## Hf(OEt)4 adsorbed on α-cristobalite SiO2(101) with 4.9 single silanols per nm², coverage 0.61 per nm², reacted: HfC8H21O4 (with H from the surface, on O)
r²SCAN+rVV10 results
remark: this method missed its lab check; counts from the monomer, though the vapour can be largely dimers; other products may be lower
reactive adsorption energy from the gas (negative if exothermic): -2.26 eV

## SiH2I2 on Si(100)-(2×1) with each dimer atom capped by a single Cl, coverage 0.85 per nm², reacted: split into SiH2ClI (with Cl from the surface, unbound) and I (on Si), 1 I-Si bond opened
ωB97M-V//r²SCAN+rVV10 results
remark: not checked against measurements; other products may be lower
reactive adsorption energy from the gas (negative if exothermic): -0.56 eV

## Hf(NEtMe)4 adsorbed on β-Si3N4(0001) with 6.0 OH and 6.0 NH per nm², coverage 0.67 per nm², reacted: HfC12H33N4 (with H from the surface, on O)
RPBE-D3//r²SCAN+rVV10 results
remark: not checked against measurements; the surface is metastable, as it has a lower form; other products may be lower
reactive adsorption energy from the gas (negative if exothermic): -1.83 eV

## MgCp2 adsorbed on Ge(100)-(2×1), with one Cl on each dimer atom, coverage 0.78 per nm², reacted: MgC10H10Cl (with Cl from the surface, on Cl and Ge), 4 Mg-C bonds opened
HSE06-D3//r²SCAN+rVV10 results
remark: not checked against measurements; other products may be lower
reactive adsorption energy from the gas (negative if exothermic): -1.13 eV